| Compound | Symmetry | Case | Theory | Lattice thermal conductivity κL [W m⁻¹ K⁻¹] | Monoisotopic lattice thermal conductivity [W m⁻¹ K⁻¹] | Lattice thermal conductivity at a grain size of 100 nm [W m⁻¹ K⁻¹] | Thermal diffusivity of the lattice [mm²/s] | CV/V [MJ/(m³ K)] | Specific-heat-weighted anharmonic phonon linewidth in percent of frequency |
|---|---|---|---|---|---|---|---|---|---|
| monoclinic InMgAgSe₃ | Cm | calculated at 300 K | r2SCAN+rVV10 | 1.1 | 1.1 | 0.83 | 0.76 | 1.45 | 4.8 |